(111) face of TiN with a full O adlayer, one-third H-capped, occupying the positions of the missing next N layer, Ga atom (bonded to 3 C, and to O of the surface) of intact adsorbed GaEt3, surface coverage 1.08 nm⁻² | RPBE ΔSCF on r²SCAN+rVV10 geometries (remark: not checked against measurements; an idealized termination; the hole is probably overscreened in this small cell) | core-level Ga 2p3/2 binding-energy shift (relative to Ga bonded to 3 C in gaseous GaEt3, after adding the adsorbate-free surface's work function): -2.71 eV
γ-molybdenum monocarbide | r²SCAN + Boltzmann transport with electron-phonon scattering (remark: this method missed its lab check on Hall coefficients for a constant mean free path) | ordinary weak-field Hall coefficient at 295 K (negative if electron-like) (field along a): 5.81 ×10⁻¹⁰ m³/C | ordinary weak-field Hall coefficient at 295 K (negative if electron-like) (field along c): 8.89 ×10⁻¹⁰ m³/C | ordinary weak-field Hall coefficient at 295 K (negative if electron-like) (averaged over directions): 6.83 ×10⁻¹⁰ m³/C | phonon-limited Hall mobility at 295 K (from the means over directions): 83 cm²/(V s)
reaction Ta((CH3)3CN)(N(CH3)2)2(NH2)* → Ta((CH3)3CN)(HN(CH3)2)(N(CH3)2)(NH)* on N-terminated ε-TaN(10-11) | harmonic transition-state theory on optB88-vdW//rev-vdW-DF2 (remark: the same calculation in rev-vdW-DF2 missed its lab check on barriers) | log10 of the forward rate constant in s⁻¹ (200 °C): 6.7 | log10 of the forward rate constant in s⁻¹ (300 °C): 8.0 | log10 of the forward rate constant in s⁻¹ (400 °C): 8.9 | log10 of the backward rate constant in s⁻¹ (300 °C): 2.8
Al(CH₃)₃Cl_ads → Al(CH₃)₃_ads + Cl_ads on aluminum-terminated Al₃Ti(110) | harmonic transition-state theory on r²SCAN+rVV10//rev-vdW-DF2 (remark: the same calculation in rev-vdW-DF2 missed its lab check on barriers; only an estimate, as no saddle converged) | log10 of the forward rate constant in s⁻¹ (200 °C): 10.4 | log10 of the forward rate constant in s⁻¹ (300 °C): 11.0 | log10 of the forward rate constant in s⁻¹ (400 °C): 11.4 | log10 of the backward rate constant in s⁻¹ (300 °C, per site at unit coverages): 8.4
uncovered Cu(111) compared with a SiOCH surrogate, methylated amorphous SiO₂ carrying 2.8 Si-bound CH₃ and 1.4 OH per nm², initial uptake of bis(cyclopentadienyl)cobalt after the inhibitor bis(dimethylamino)dimethylsilane (100 Pa; a full layer wherever it stays), gas-phase precursor at a pressure of 10 Pa | transition-state theory on r²SCAN+rVV10 (no better than guessing on published processes) (remark: this method missed its lab check on sticking probabilities; first steps on ideal surfaces, not a film's selectivity; one patch of a glass that a learned potential made; the slab may have a lower form; this approach missed its lab check on selectivity; uptake on Cu(111) may be too high; uptake on SiOCH is rough) | log10 of the uptake rate on Cu(111) over that on SiOCH (150 °C): 15.5 | log10 of the uptake rate on Cu(111) over that on SiOCH (250 °C): 12.3 | log10 of the uptake rate on Cu(111) over that on SiOCH (350 °C): 10.1
MoBr* → Mo* + Br* on Si-terminated tetragonal MoSi₂(112) with 12.1 preadsorbed O atoms per nm², slab area 1.24 × 10⁻¹⁴ cm² per cell | r²SCAN+rVV10//rev-vdW-DF2 (remark: the same calculation in rev-vdW-DF2 missed its lab check on clean surfaces' barriers; the layer has a lower arrangement that the search missed; the surface itself rearranges; the layer rearranges into a higher form than its reference, and a lower one may exist; may include a further rebuilding of the surface) | energy of the transition state less that on the clean surface, both relative to the gas: 0.59 eV
clean tungsten (110) surface, reaction HfCp(NMe2)3 → Hf(C5H5)(NMe2)2* + NMe2* (HfCp(NMe2)3 = (cyclopentadienyl)tris(dimethylamido)hafnium) at a full inhibitor layer of hexanethiol (bound by HexSH → C6H13S* + ½ H2; 6.1 per nm²), 1.48 nm² of surface per supercell | r²SCAN+rVV10 (remark: not checked against measurements; a structure isn't fully relaxed; a surface atom is drawn up, over an unknown barrier; from a constrained structure, not a true saddle) | transition-state energy (relative to the separated reactants): 10.53 eV | activation barrier (from the adsorbed state): 10.97 eV | shift of the transition-state energy by the inhibitor (inhibited less uninhibited surface, each at its best site): 13.50 eV
Zn at the Σ3 (111)[11̄0] symmetric tilt grain boundary of bcc Mo, most favorable segregation site, 1 solute per 0.69 nm² | DFT-r2SCAN | shortest Zn-Mo distance from the solute: 2.46 Å | Bader charge of the Zn solute: -0.47 e | Voronoi volume of the Zn solute: 15.1 Å³
gaseous RuF(CO)3, name: tricarbonylfluororuthenium | B2GP-PLYP-D3(BJ)//ωB97X-D3(BJ) (remark: not checked against measurements) | vertical ionization energy: 9.45 eV | adiabatic ionization energy: 8.17 eV | vertical electron affinity: 2.73 eV | adiabatic electron affinity: 3.11 eV
the aqueous equilibrium [Ca(H2O)9]²⁺ + C2H4NO2⁻ ⇌ [Ca(C2H4NO2)(H2O)5]⁺ + 4 H2O, ligand, in any protonation state: glycinate | r²SCAN-D4/SMD//B3LYP-D4 with no outer waters (remark: the same calculation in ωB97M-V/SMD missed its lab check; the method's mean absolute error on like measurements is 8.8 log units) | log10 of the binding constant at 25 °C: 9.0
beta-silicon nitride, interstitial carbon atom, charge -1, spin 1/2, about Cs symmetry, nucleus: Si with 5 N at 1.76 to 1.94 Å, 1.9 Å from the atom with the most spin | DD-PBE0 on HSE06 geometries (remark: the isotropic part lacks core polarization) | isotropic ²⁹Si hyperfine coupling a: 23.3 MHz | axial ²⁹Si hyperfine coupling b (A∥ = a + 2b): 0.28 MHz
amorphous indium-zinc oxide (1:1 In:Zn), In atom (neighbours O at 2.14, 2.17, 2.25, 2.32 and 2.41 Å; H at 1.81 Å; nearest metal Zn at 3.06 Å; 1.81 Å from the defect) at an O vacancy holding two H (charge 0; as two H on metals; the missing O was bonded to 4 In; nearest metals In at 2.1 Å, In at 2.2 Å, In at 2.2 Å, In at 2.3 Å and Zn at 3.5 Å) | DFT-r2SCAN (remark: such values missed their lab check, which had only other elements; a learned potential made the glass) | quadrupole coupling C_Q of ¹¹⁵In: -305 MHz | field-gradient asymmetry η: 0.46